Calculated properties

1. aluminum nitride (AlN), defect pair of a calcium substitutional on aluminum and a sulfur substitutional on nitrogen, in its lowest form at each charge: DD-r2SCAN (remark: the pair may not be bound; not checked against measurements) lowest principal value of the defect elastic dipole, q = +2, Fermi energy at the valence-band maximum (expansion positive) 29.2 eV, median eigenvalue of P_ij for q = +2 and E_F = E_v (positive = lattice expansion) 29.5 eV, largest elastic dipole eigenvalue at charge +2, Fermi energy at the valence-band maximum (positive if the lattice expands) 40.1 eV
2. Ru(PF3)* on CsCl-structured RuSi(110), Ru/Si-terminated, precovered with 14.4 Si nm⁻², 0.97 nm² cell: RPBE//rev-vdW-DF2 (remark: the same calculation in rev-vdW-DF2 missed its lab check on clean surfaces; an adsorbed state may be short-lived) E_form using solid Ru and HF, PH3 and H2 gases as references -2.84 eV, ΔΔE_ads vs. clean surface (positive = weaker binding) -2.30 eV